crystal & symmetry & system & method & work function [eV] \\
\hline
Nb5W2 & I4/mmm & (100) surface, 8.0 Å film & r²SCAN+SOC & 3.75 \\
Y2Sc3 & I4/mmm & (110) face, film thickness 9.5 Å & DFT (PBEsol) & 2.88 \\